Computed values

fcc H2Sc; DFT (r2SCAN); phonon-limited resistivity at 300 K along the best direction in r2SCAN 14.77 μΩ cm
ReTcV2 [Fm-3m, cubic]; DFT (r2SCAN); phonon-limited resistivity at 300 K along the best direction in r2SCAN 8.08 μΩ cm; ratio of the highest to the lowest resistivity by direction in r2SCAN 1; phonon-limited resistivity at 77 K by Ziman's formula in r2SCAN 0.75 μΩ cm; rise of the phonon-limited resistivity with temperature at 300 K in r2SCAN 0.396 % per K; Drude lifetime of the electrons at 300 K 24.5 fs; plasma energy in r2SCAN 4.97 eV
AsMgPt5 [P4/mmm, tetragonal]; DFT (r2SCAN); phonon-limited resistivity at 300 K along the best direction in r2SCAN 15.16 μΩ cm; ratio of the highest to the lowest resistivity by direction in r2SCAN 1.03; phonon-limited resistivity at 77 K by Ziman's formula in r2SCAN 2.96 μΩ cm; rise of the phonon-limited resistivity with temperature at 300 K in r2SCAN 0.35 % per K; Drude lifetime of the electrons at 300 K in r2SCAN 16.9 fs; plasma energy in r2SCAN 4.34 eV
BC2Sc2 [I4/mmm, tetragonal]; DFT (r2SCAN); phonon-limited resistivity at 300 K along the best direction in r2SCAN 12.17 μΩ cm; ratio of the highest to the lowest resistivity by direction in r2SCAN 2.49; phonon-limited resistivity at 77 K by Ziman's formula in r2SCAN 0.91 μΩ cm; rise of the phonon-limited resistivity with temperature at 300 K in r2SCAN 0.49 % per K; Drude lifetime of the electrons at 300 K in r2SCAN 16.2 fs; plasma energy in r2SCAN 3.86 eV
Mo2Ti3Zn [P-3m1, trigonal]; DFT (r2SCAN); phonon-limited resistivity at 300 K along the best direction in r2SCAN 45.84 μΩ cm; ratio of the highest to the lowest resistivity by direction in r2SCAN 1.14; phonon-limited resistivity at 77 K by Ziman's formula in r2SCAN 6.39 μΩ cm; rise of the phonon-limited resistivity with temperature at 300 K in r2SCAN 0.37 % per K; Drude lifetime of the electrons at 300 K in r2SCAN 7.7 fs; plasma energy in r2SCAN 3.66 eV
Au2LaLiP2 [P-3m1, trigonal]; DFT (r2SCAN); phonon-limited resistivity at 300 K along the best direction in r2SCAN 52.62 μΩ cm; ratio of the highest to the lowest resistivity by direction in r2SCAN 1.35; phonon-limited resistivity at 77 K by Ziman's formula in r2SCAN 10.64 μΩ cm; rise of the phonon-limited resistivity with temperature at 300 K in r2SCAN 0.356 % per K; Drude lifetime of the electrons at 300 K in r2SCAN 28.1 fs; plasma energy in r2SCAN 1.74 eV
CHfRu3 [Pm-3m, cubic]; DFT (r2SCAN); phonon-limited resistivity at 300 K along the best direction in r2SCAN 12.38 μΩ cm; ratio of the highest to the lowest resistivity by direction in r2SCAN 1; phonon-limited resistivity at 77 K by Ziman's formula in r2SCAN 1.39 μΩ cm; rise of the phonon-limited resistivity with temperature at 300 K in r2SCAN 0.38 % per K; Drude lifetime of the electrons at 300 K in r2SCAN 24.4 fs; plasma energy in r2SCAN 4.02 eV
antiperovskite Ni3CdC [Pm-3m]; DFT (r2SCAN); phonon-limited resistivity at 300 K along the best direction in r2SCAN 92.73 μΩ cm
N4OTi5 [R-3m, rhombohedral]; DFT (r2SCAN); phonon-limited resistivity at 300 K along the best direction in r2SCAN 44.98 μΩ cm; ratio of the highest to the lowest resistivity by direction in r2SCAN 1.48; phonon-limited resistivity at 77 K by Ziman's formula in r2SCAN 6.79 μΩ cm; rise of the phonon-limited resistivity with temperature at 300 K in r2SCAN 0.388 % per K; Drude lifetime of the electrons at 300 K in r2SCAN 2.6 fs; plasma energy in r2SCAN 6.15 eV
As2CaRu2 [I4/mmm, tetragonal]; DFT (r2SCAN); phonon-limited resistivity at 300 K along the best direction in r2SCAN 15.91 μΩ cm; ratio of the highest to the lowest resistivity by direction in r2SCAN 1.76; phonon-limited resistivity at 77 K by Ziman's formula in r2SCAN 3.82 μΩ cm; rise of the phonon-limited resistivity with temperature at 300 K in r2SCAN 0.36 % per K; Drude lifetime of the electrons at 300 K in r2SCAN 15.0 fs; plasma energy in r2SCAN 3.82 eV
ScTi2N3 [P-3m1]; DFT (r2SCAN); phonon-limited resistivity at 300 K along the best direction in r2SCAN 24.13 μΩ cm; ratio of the highest to the lowest resistivity by direction in r2SCAN 1.55; phonon-limited resistivity at 77 K by Ziman's formula in r2SCAN 2.06 μΩ cm; rise of the phonon-limited resistivity with temperature at 300 K 0.45 % per K; Drude lifetime of the electrons at 300 K in r2SCAN 6.8 fs; plasma energy in r2SCAN 5.12 eV
Al2LiPt [Fm-3m, cubic]; DFT (r2SCAN); phonon-limited resistivity at 300 K along the best direction in r2SCAN 6.30 μΩ cm; ratio of the highest to the lowest resistivity by direction in r2SCAN 1; phonon-limited resistivity at 77 K by Ziman's formula in r2SCAN 0.78 μΩ cm; rise of the phonon-limited resistivity with temperature at 300 K in r2SCAN 0.40 % per K; Drude lifetime of the electrons at 300 K in r2SCAN 15.2 fs; plasma energy in r2SCAN 7.15 eV